Computed values

compound  symmetry  theory  C_abs/V of a small sphere in water (400–700 nm) [μm²/μm³]  C_abs/V of a small sphere in water (700–1350 nm) [μm²/μm³]
PtCuAu2 intermetallic  P4mm  DFT (r2SCAN)  21  4.1
Ti7TaC8 (titanium tantalum carbide)  Fm-3m  DFT (r2SCAN)  9.9  5.7
CaLaNi2Sb2 (calcium lanthanum nickel antimonide)  P63/mmc  DFT (r2SCAN)  20  8.2
Mg3AgZn2  Cmmm  DFT (r2SCAN)  8.0  1.6
ZrTeSeS  P21/m  r2SCAN+rVV10  8.9  1.7
ordered Mg0.8Zn0.2  I4/m  DFT (r2SCAN)  4.0  1.1
CaY2ZrN4 (calcium yttrium zirconium nitride)  P2/m  DFT (r2SCAN)  10  3.4
YNiZnGa2 intermetallic  I-4m2  DFT (r2SCAN)  20  7.1
Sc2Ir2Ga  Immm  DFT (r2SCAN)  13  6.0
ScPt2Si2 (scandium platinum silicide)  C2/m  DFT (r2SCAN)  17  5.8
Mg3TiPd4 intermetallic  P4/mmm  DFT (r2SCAN)  26  5.0
ScFe4Zn8 intermetallic  I4/mmm  DFT (r2SCAN)  13  5.2
Ca2MgPt4Sb3  P-4m2  DFT (r2SCAN)  22  8.5
Mo2Rh3Ir3 intermetallic  Amm2  DFT (r2SCAN)  5.6  2.8
TaNb2In intermetallic  P4/mmm  DFT (r2SCAN)  13  3.6
Sr2Ag5Zn5 intermetallic  Pmmm  DFT (r2SCAN)  28  3.0
CeZn2Ga2 intermetallic  I4/mmm  DFT (r2SCAN)  12  5.1
AgMnSe2 (silver manganese selenide)  P-3m1  DFT (r2SCAN)  14  17
SrCaCuSe3 (strontium calcium copper selenide)  Cmcm  r2SCAN+rVV10  3.2  19
MnRhGa intermetallic  P63/mmc  DFT (r2SCAN)  20  6.0
Ag2V3TeS6  Amm2  DFT (r2SCAN)  12  2.6
Ba2Sc2Bi2P (barium scandium bismuth phosphide)  I4/mmm  r2SCAN+rVV10  13  4.9
Ca2LaRh2  Immm  DFT (r2SCAN)  16  6.4
Pd2AgSn8 intermetallic  C2/m  DFT (r2SCAN)  11  2.8
HfPd2Zn intermetallic  Fm-3m  DFT (r2SCAN)  24  4.6
Sr3Sn2Ge2  Immm  DFT (r2SCAN)  11  12
MgPt2Si2 (magnesium platinum silicide)  C2/m  DFT (r2SCAN)  15  6.1
BaIr2Al9  P6/mmm  DFT (r2SCAN)  9.7  3.1
CaPtAs (calcium platinum arsenide)  I41md  DFT (r2SCAN)  19  11
Y2NiAg intermetallic  P4/mmm  DFT (r2SCAN)  28  8.8
CaPtInGa  Cmc21  DFT (r2SCAN)  19  6.0
BaGa2Sn4 intermetallic  Cmmm  DFT (r2SCAN)  11  2.9